TaMoN2 (space group P-6) by r2SCAN → formation energy -0.75 eV per atom
Ga3P2Sb (space group P3m1), (11-20) surface, 8.0 Å film by PET-MAD-S 1.6 (machine-learned potential) → surface formation energy 0.62 J m-2